Simulation summary

At the r²SCAN+rVV10 level, TlCuRuCl₆ [P2₁] shows a formation enthalpy of -0.89 eV per atom.
At the r²SCAN+rVV10 level, C₁₆H₁₂CoN₂O₄ [Cc] shows a volume of 10.5 Å³ per atom.
At the r2SCAN meta-GGA level, Pd8AgTe2 [Cm] shows a Bader volume averaged over Pd sites of 16.7 Å^3, a Bader volume averaged over Ag sites of 17.0 Å^3 and a Bader volume averaged over Te sites of 18.5 Å^3.
At the r²SCAN+U level, Bi2ScCrO6 [P21/c] shows a per-atom electron population of the occupied Bi(6s) states of 1.8, an occupied Bi 6s band center relative to the valence band maximum of -8.77 eV, a per-atom electron population of the occupied Bi(6p) states of 1.3, an occupied Bi 6p band center relative to the valence band maximum of -4.40 eV, a per-atom electron population of the occupied Sc(3d) states of 1.2 and an occupied Sc 3d band center relative to the valence band maximum of -3.80 eV.